First-principles data

Ta₃Al₅ (space group Pmmm, #47) by r²SCAN → total EPC strength λ 0.463, electronic MFP λ_e (T = 300 K) 6.382 nm
β-Sn (space group I4₁/amd, #141), +3% uniaxial strain along [110] by GGA-PBEsol → total EPC strength λ 0.803, electronic MFP λ_e (T = 300 K) 8.570 nm; vs measured: unstrained Sn (I41/amd): electron–phonon coupling constant = 0.72 (tunnelling)
HfIrCu₄ (space group F4̄3m, #216) by r²SCAN → total EPC strength λ 0.372, electronic MFP λ_e (T = 300 K) 3.657 nm
NbTi₂Mo₃ (space group Amm2, #38) by r²SCAN → total EPC strength λ 1.007, electronic MFP λ_e (T = 300 K) 2.645 nm
NiAs-type TiAs, +4.5% shear strain between [11-20] and [1-100] by r²SCAN → total EPC strength λ 0.344, electronic MFP λ_e (T = 300 K) 4.039 nm
NbZr₃C₄ (space group Pmmm, #47), on the lattice of NbTi3C4 by GGA-PBEsol → total EPC strength λ 0.363, electronic MFP λ_e (T = 300 K) 12.80 nm
Cu3AuN (space group Pm-3m) by r²SCAN → total EPC strength λ 0.254, electronic MFP λ_e (T = 300 K) 11.58 nm
V₆C₃N₂ (space group C2/m, #12), on the lattice of Ti6C3N2 by GGA-PBEsol → total EPC strength λ 0.629, electronic MFP λ_e (T = 300 K) 2.692 nm
Mo₆GaSi (space group Pm3̄, #200) by r²SCAN → total EPC strength λ 0.457, electronic MFP λ_e (T = 300 K) 6.151 nm
ZrZnGa (space group C2/m), on the lattice of ZrAuGa by r²SCAN → total EPC strength λ 0.319, electronic MFP λ_e (T = 300 K) 6.533 nm
PtGaGe (space group F-43m) by GGA-PBEsol (remark: doubtful: two programs disagree under PBEsol) → total EPC strength λ 0.569
TiAl₃ (space group Pmmm, #47) by r²SCAN → total EPC strength λ 0.303, electronic MFP λ_e (T = 300 K) 8.638 nm
MgScAu₂ (space group Fm3̄m, #225) by GGA-PBEsol → total EPC strength λ 0.433, electronic MFP λ_e (T = 300 K) 7.554 nm
VRh₂Ag (space group Ama2, #40) by GGA-PBEsol (remark: doubtful) → total EPC strength λ 0.169, electronic MFP λ_e (T = 300 K) 7.289 nm
cubic ReO₃ by GGA-PBEsol → total EPC strength λ 0.201, electronic MFP λ_e (T = 300 K) 26.43 nm
YRu₂RhB₂ (space group Cmmm, #65) by r²SCAN → total EPC strength λ 0.601, electronic MFP λ_e (T = 300 K) 4.062 nm
Sr₂ZnAl₆ (space group C2/m, #12), on the lattice of Ca2ZnAl6 by GGA-PBEsol → total EPC strength λ 0.325, electronic MFP λ_e (T = 300 K) 10.18 nm
TiRh₂Zn (space group Fm3̄m, #225) by r²SCAN → total EPC strength λ 0.067, electronic MFP λ_e (T = 300 K) 37.33 nm
W₂TiMoSi₄ (space group Pm, #6) by r²SCAN → total EPC strength λ 0.568, electronic MFP λ_e (T = 300 K) 3.581 nm
VMoP2 (space group Imm2) by r²SCAN → total EPC strength λ 0.362, electronic MFP λ_e (T = 300 K) 6.148 nm
Zr₃B₄ (space group Immm, #71), on the lattice of Ti3B4 by GGA-PBEsol → total EPC strength λ 0.347, electronic MFP λ_e (T = 300 K) 9.404 nm
GeSb (space group Fm3̄m, #225), on the lattice of AuSb by r²SCAN → total EPC strength λ 1.037, electronic MFP λ_e (T = 300 K) 6.554 nm
PdSn₂ (space group Pnnm, #58) by r²SCAN → total EPC strength λ 0.479, electronic MFP λ_e (T = 300 K) 7.816 nm
CuAl₅ (space group C2/m, #12) by r²SCAN → total EPC strength λ 0.443, electronic MFP λ_e (T = 300 K) 13.89 nm
Pt₂CuAl₅ (space group Pm, #6), on the lattice of Ni2CuAl5 by r²SCAN → total EPC strength λ 0.351, electronic MFP λ_e (T = 300 K) 10.87 nm
MgRh2Si (space group Fm-3m) by r²SCAN → total EPC strength λ 0.144, electronic MFP λ_e (T = 300 K) 39.11 nm
Ta₂Mo₂CN (space group Pm, #6) by r²SCAN → total EPC strength λ 0.540, electronic MFP λ_e (T = 300 K) 5.308 nm
Mo5Pt3 (space group Cmmm) by r²SCAN → total EPC strength λ 0.597, electronic MFP λ_e (T = 300 K) 4.530 nm
Mg2ScCu (space group F-43m), on the lattice of Mg2ScPd by GGA-PBEsol → total EPC strength λ 0.259, electronic MFP λ_e (T = 300 K) 7.932 nm
ReSi (space group P213) by r²SCAN → total EPC strength λ 0.820, electronic MFP λ_e (T = 300 K) 1.944 nm
Ti2TaNbC4 (space group P2/m) by r²SCAN → total EPC strength λ 0.566, electronic MFP λ_e (T = 300 K) 5.727 nm
YNiAl₂ (space group Cmcm, #63) by r²SCAN → total EPC strength λ 0.247, electronic MFP λ_e (T = 300 K) 9.630 nm